Simulation summary

At the GW (G₀W₀@r2SCAN) level, Cd3PCl3 in Pm-3m shows a calculated bandgap of 0.9 eV. Experiment gives Cd3PCl3 (phase not stated) an optical gap of 2.7 eV (UV-visible absorption).

At the r2SCANh level, potassium silver carbonate (KAgCO3) in Ibca shows an E_form of -1.4 eV per atom.

According to r2SCAN+rVV10, RbNaSe in P63/mmc has an E_form of -1.3 eV per atom.

At the DFT (PBE) level, antiperovskite Mn3PdN in Pm-3m shows a maximum magnetic moment on an individual atom of 2.78 μ_B, a saturation magnetization of 0.00 T, a modulus of the electron spin polarization P(E_F) of 0.0 % and a lowest energy among non-FM spin configurations, referenced to FM of -170 meV per magnetic atom.

At the r2SCAN+rVV10 level, ordered RbI1.5Br1.5 in P2_1/m shows a crystal density of 4.36 g/cm³, an energy relative to the most stable decomposition products of 2 meV per atom and an E_coh of 2.36 eV per atom.

At the r2SCAN meta-GGA level, Ti2FeN in P6_3/mmc shows a maximum magnetic moment on an individual atom of 2.32 μ_B, a saturation magnetization of 0.27 T, a modulus of the electron spin polarization P(E_F) of 2 % and a lowest energy among non-FM spin configurations, referenced to FM of 26 meV per magnetic atom.

According to r2SCAN+rVV10, KTlCrCl4 in P2_1 has a maximum magnetic moment on an individual atom of 3.41 μ_B, a saturation magnetization of 0.00 T and a lowest energy among non-FM spin configurations, referenced to FM of -2.6 meV per magnetic atom.

At the a fit to the RPA's screening (on r2SCAN's bands) level, lead selenide (PbSe) in Cmcm shows an inverse screening length of 1.19 Å⁻¹.

According to a study of an altermagnet's splitting in HSE06 (with r2SCAN+U's k-mesh correction), NiMn(TeO3)2 in P2_1/c (remark: from a coarse k-mesh) has a HSE06 mean altermagnetic band splitting of 0.048 eV.

According to r2SCAN meta-GGA, Pr3Sm2Au4 in P6_3/mcm (remark: 4f moments left out) has a net magnetization of 0.0 μB/atom.

According to r2SCAN+rVV10, SiC2F5 in P1 has a crystal density of 2.33 g/cm³, an energy relative to the most stable decomposition products of 54 meV per atom and an E_coh of 5.47 eV per atom.

At the r2SCAN meta-GGA level, MgZrN2 in I4_1/amd shows an E_form of -1.6 eV per atom.

According to r2SCAN meta-GGA, MgNbF6 in Fm-3m has a calculated minimum vertical gap between the valence and conduction bands of 0.68 eV.

At the DFT (PBE) level, BaGa2SiS6 in P1 shows an E_form of -1.0 eV per atom.

At the r2SCAN+rVV10 level, SbO2F in Pnnm shows an E_form of -1.8 eV per atom.

According to HSE06 hybrid DFT, Cu2SiS3 in Cmc2_1 has a calculated bandgap of 2.4 eV. Experimentally, Cu2SiS3 (phase not stated) has a band gap of 2.56 eV.